dimagnesium silicate (space group P-3m1); r²SCAN; density: 3.20 g/cm³; energy above competing phases: 66 meV/atom; cohesive energy: 5.79 eV/atom; vs expt.: Mg2SiO4 (Pnma): density = 3.2 g/cm³ (theoretical density)
ZrP2O6F2 (space group P-3m1); r²SCAN+rVV10 (remark: without LO-TO splitting); top optical phonon: 1154 cm-1
MgSrPF (space group P4/nmm); r²SCAN; density: 3.39 g/cm³; energy above competing phases: 22 meV/atom; cohesive energy: 4.23 eV/atom
ScInB2O6 (space group R-3); DD-r²SCANH with spin-orbit coupling; calculated band gap: 7.48 eV
RbICl4 (space group C2/c); DD-RSH-CAM with spin-orbit coupling; calculated excess of the least direct gap over the band gap by DD-RSH-CAM: 0.03 eV
YScBr6 (space group R3); the Bethe-Salpeter equation (on r²SCAN's bands); binding energy of the lowest singlet exciton by the Bethe-Salpeter equation: 1.375 eV; height of the first bright exciton above the lowest singlet: 0.000 meV; total oscillator strength of the first bright exciton: 0.11 per nm³; height of the lowest singlet exciton above the lowest triplet: 140.0 meV
GaBiO3 (space group Pc); r²SCAN; largest coupling of a longitudinal thickness vibration: 25.4 %; largest longitudinal piezoelectric strain coefficient: 47.4 pC/N; largest longitudinal piezoelectric stress coefficient: 3.60 C/m²; largest transverse coefficient e31,f of a clamped film: 3.14 C/m²; largest longitudinal piezoelectric voltage coefficient: 126.2 mV m/N; largest harvesting figure e31,f²/ε: 27.7 GPa
TlGeH (space group P-3m1); r²SCAN+rVV10; density: 6.77 g/cm³; energy above competing phases: 224 meV/atom; cohesive energy: 2.69 eV/atom; states at Fermi level: 0.31 per eV per atom